{"compound": "amorphous InGaZnO4", "system": "O atom (bonded to 1 In, 1 Ga and 1 Zn; 2.98 Å from the defect) at an O vacancy holding one H (charge +1; as H on metal; the missing O was bonded to 1 In, 1 Ga and 1 Zn; nearest metals Zn at 2.0 Å, Ga at 2.0 Å, In at 2.5 Å, Ga at 2.7 Å and Ga at 3.1 Å)", "method": "HSE06 on r2SCAN geometries", "remark": "such values missed their lab check; a learned potential made the glass", "¹⁷O C_Q [MHz]": -3.89}